Simulation summary

| Compound | System | Functional | Remark | Result |
|---|---|---|---|---|
| HF2⁻-induced splitting of GeH(SiH3)2-OH (SiGe model cluster) at its Ge–O bond under aqueous conditions | 3 further explicit waters, etchant at 1 mol/L, associative path | LC-ωPBE-D3(BJ)/SMD//B3LYP-D4 | this method missed its lab check; the change with temperature is unreliable | log10 of the Eyring rate per bond in s⁻¹ (80 °C, 1 mol/L of etchant) 4.7 |
| the aqueous cleavage of the Si-Si bond of SiH2F-SiH3 (a cluster model of silicon) by acid hydrolysis with H3O⁺ | 3 further explicit waters, etchant at 1 mol/L, associative path | ωB97M-V/C-PCM//B3LYP-D4 | this method missed its lab check; the change with temperature is unreliable; probably too high, as the hydronium must stay beside the bond | log10 of the Eyring rate per bond in s⁻¹ (80 °C, 1 mol/L of etchant) -14.9; log10 of the Eyring rate per bond in s⁻¹ (160 °C, 1 mol/L of etchant) -11.6 |
| the aqueous cleavage of the Si-N bond of Si(OH)3-NHSiH3 (a cluster model of silicon nitride) by F⁻ | 6 further explicit waters, etchant at 1 mol/L, associative path | PBE0-D3(BJ)/SMD//B3LYP-D4 | this method missed its lab check; the change with temperature is unreliable; ωB97M-V's Si-N barriers are far below those from measured etch rates | log10 of the Eyring rate per bond in s⁻¹ (80 °C, 1 mol/L of etchant) 4.7 |
| aqueous-phase HF2⁻-induced scission of the phosphorus–oxygen bond in PO(OH)2-OPO(OH)2 (a cluster representing phosphorus-doped silica glass) | 3 further explicit waters, etchant at 1 mol/L, associative path | ωB97M-V/C-PCM//B3LYP-D4 | this method missed its lab check; the change with temperature is unreliable | log10 of the Eyring rate per bond in s⁻¹ (80 °C, 1 mol/L of etchant) -0.4 |